Computed values

WCr (Pm-3m), (110) surface, 6.4 Å film / DFT-HSE06 / work function: 4.86 eV
CuSn2 (#62), (001) surface, 17.6 Å film / DFT-PBEsol / work function: 4.41 eV
TaTiSi2, film with its surfaces parallel to the (11-20) planes, about 7 Å thick ({110} on the underlying cubic axes), with C for the outermost Si / r²SCAN+rVV10 / work function: 4.77 eV
RhCo4 (#139), (001) surface, 8.7 Å film / DFT (LDA) / work function: 4.38 eV
Ti4InGeN2 (#187), (11-20) surface, 4.5 Å film / r²SCAN+SOC / work function: 3.51 eV
Mg2Au3Bi (#123), (110) surface, 7.1 Å film / DFT-r2SCAN / work function: 4.11 eV
Ba2Sr7 (P-3m1), (10-11) surface, 10.5 Å film / TASK / work function: 2.16 eV
PdZn3 (#221), (111) surface, 6.6 Å film / DFT-PBEsol / work function: 4.78 eV
BaAuSn (P63/mmc), (11-20) surface, 4.7 Å film / rev-vdW-DF2 / work function: 3.56 eV
Hf2Co3Al (P63/mmc), (10-10) surface, 13.0 Å film / DFT-r2SCAN (remark: doubtful: the cells may be in different spin or electronic states, so their differences needn't come from the stated change) / work function: 3.89 eV
MoNi2Al (#123), (110) surface, 7.6 Å film / r²SCAN+rVV10 / work function: 4.61 eV
Ti2W (P21/m), (010) surface, 6.7 Å film / N12 / work function: 4.20 eV
Ni8Sn2Sb (#71), (001) surface, 10.9 Å film / DFT-HSE06 / work function: 4.52 eV
Ag2In (#62), (010) surface, 6.3 Å film / DFT (LDA) / work function: 4.37 eV
CoCrP2 (#11), (010) surface, 7.7 Å film / DFT-PBEsol / work function: 4.79 eV
IrCo3Ni2 (#156), (11-20) surface, 3.8 Å film / DFT-HSE06 / work function: 4.47 eV
CaPd2Sn (#33), (100) surface, 11.2 Å film / DFT (LDA) / work function: 3.22 eV
Au6Ag2Ge (Cmmm), (010) surface, 7.0 Å film / r²SCAN+SOC / work function: 4.89 eV
Fe5PtPd4 (P4/mmm), (101) surface, 10.6 Å film / HISS (remark: doubtful: the k-mesh, or the interpolation on it, may be too coarse) / work function: 4.27 eV
L12 MnPd3 (Pm-3m), (111) surface, 11.1 Å film / DFT-HSE06 / work function: 4.67 eV
ZrVTe4 (#10), freestanding sheet, 2 layers / r²SCAN+D3(BJ) / work function: 5.25 eV
VMo11 (#71), (001) surface, 13.2 Å film / HSEsol / work function: 4.67 eV
MnFeSn4 (#97), (100) surface, 12.9 Å film / DFT-r2SCAN (remark: doubtful) / work function: 4.33 eV
Mo4Cr3 (#139), (100) surface, 4.5 Å film / DFT (LDA) / work function: 4.27 eV